Computed values

[LAK on r²SCAN geometries] amorphous oxide of Ga and Zn in the atomic ratio 1:2, Zn atom (bonded to 5 O; 3.93 Å from the defect) at an O vacancy (charge +2; the missing O was bonded to 3 Zn; nearest metals Zn at 1.8 Å, Zn at 1.9 Å, Ga at 3.0 Å, Ga at 3.1 Å and Ga at 3.2 Å) (remark: such values missed their lab check; a learned potential made the glass; includes a lasting rearrangement of the glass; the sign means little, as η is near 1): quadrupole coupling C_Q of ⁶⁷Zn = 12.7 MHz
[LAK on r²SCAN geometries] amorphous Ga-Zn oxide (Ga:Zn = 1:1), Zn atom (bonded to 4 O at 1.92 to 2.08 Å), defect-free, quenched sample 4 (remark: such values missed their lab check; a learned potential made the glass): quadrupole coupling C_Q of ⁶⁷Zn = 23.5 MHz
[LAK on r²SCAN geometries] amorphous oxide of Ga and Zn in the atomic ratio 1:5, Zn atom (bonded to 4 O; 3.51 Å from the defect) at interstitial H (charge +1; as a hydroxyl; nearest metals Zn at 2.4 Å, Zn at 2.4 Å, Zn at 2.5 Å, Zn at 2.6 Å and Zn at 2.8 Å) (remark: such values missed their lab check; a learned potential made the glass; includes a lasting rearrangement of the glass): quadrupole coupling C_Q of ⁶⁷Zn = -22.8 MHz
[r2SCAN] amorphous indium gallium zinc oxide with an atomic ratio of In:Ga:Zn = 1:3:6, Zn atom (bonded to 4 O; 3.20 Å from the defect) at an O vacancy with one H 2.3 Å away (charge -1; as H on metal; the missing O was bonded to 1 Ga and 3 Zn; the metals nearest to the vacant site are Ga at 1.5 Å, Zn at 1.7 Å, Zn at 1.7 Å, Zn at 2.6 Å and In at 3.4 Å) (remark: such values missed their lab check; a learned potential made the glass; metals trap two of the electrons, and in HSE06 such forms are almost never as stable as charge +1): quadrupole coupling C_Q of ⁶⁷Zn = -17.2 MHz, field-gradient asymmetry η = 0.77
[HSE06 on r²SCAN geometries] amorphous oxide of In and Zn in the atomic ratio 1:2, Zn atom (bonded to 3 O; to 4 O without the defect; 2.07 Å from the defect) at an O vacancy (charge +2; the missing O was bonded to 3 Zn; nearest metals Zn at 2.1 Å, Zn at 2.2 Å, Zn at 2.8 Å, Zn at 2.8 Å and Zn at 3.2 Å) (remark: such values missed their lab check; a learned potential made the glass): quadrupole coupling C_Q of ⁶⁷Zn = 53.1 MHz
[HSE06 on r²SCAN geometries] amorphous oxide of In and Zn in the atomic ratio 1:5, Zn atom (bonded to 4 O; 3.04 Å from the defect) at an O vacancy holding one H (charge +1; as H on metal; the missing O was bonded to 2 In and 1 Zn; nearest metals Zn at 2.0 Å, In at 2.1 Å, In at 2.5 Å, Zn at 2.8 Å and Zn at 3.2 Å) (remark: such values missed their lab check; a learned potential made the glass): quadrupole coupling C_Q of ⁶⁷Zn = 8.8 MHz
[r2SCAN] amorphous oxide of In and Zn in the atomic ratio 1:3, Zn atom (bonded to 4 O; 3.62 Å from the defect) at an O vacancy (charge 0; the missing O was bonded to 2 In and 2 Zn; nearest metals In at 1.5 Å, In at 2.0 Å, Zn at 2.5 Å, Zn at 2.9 Å and Zn at 3.0 Å) (remark: such values missed their lab check; a learned potential made the glass; includes a lasting rearrangement of the glass): quadrupole coupling C_Q of ⁶⁷Zn = -11.2 MHz, field-gradient asymmetry η = 0.65
[r2SCAN] amorphous oxide of Ga and Zn in the atomic ratio 2:1, Zn atom (bonded to 4 O; 1.90 Å from the defect) at an O vacancy (charge +2; the missing O was bonded to 2 Ga and 1 Zn; nearest metals Zn at 1.9 Å, Ga at 1.9 Å, Ga at 3.0 Å, Zn at 3.3 Å and Ga at 3.5 Å) (remark: such values missed their lab check; a learned potential made the glass): quadrupole coupling C_Q of ⁶⁷Zn = 23.1 MHz, field-gradient asymmetry η = 0.50
[HSE06 on r²SCAN geometries] amorphous indium gallium zinc oxide with an atomic ratio of In:Ga:Zn = 2:1:3, Zn atom (bonded to 4 O; 3.21 Å from the defect) at two interstitial H from a split H2 (charge 0; as one H on metal and a hydroxyl; the metals nearest to either H are Zn at 1.7 Å, Zn at 1.8 Å, Zn at 2.2 Å, In at 2.6 Å and In at 2.8 Å) (remark: such values missed their lab check; a learned potential made the glass): quadrupole coupling C_Q of ⁶⁷Zn = 19.4 MHz
[LAK on r²SCAN geometries] amorphous InGaZnO4, Zn atom (bonded to 4 O; 3.84 Å from the defect) at an O vacancy (charge +2; the missing O was bonded to 1 In, 1 Ga and 2 Zn; nearest metals Zn at 2.2 Å, Zn at 2.4 Å, Ga at 2.5 Å, In at 2.6 Å and Ga at 3.5 Å) (remark: such values missed their lab check; a learned potential made the glass): quadrupole coupling C_Q of ⁶⁷Zn = -21.2 MHz